formula, space group, system, method, result
Pt2GaSb, "Pmn21, No. 31", -, WC, density of states within about 0.2 eV of the Fermi energy 0.257 states/eV per atom
Ba2ZrTiO6, "Fm-3m, No. 225", +1.6% (110) biaxial strain, LDA+U+SOC, average volume per atom 13.5 Å³ per atom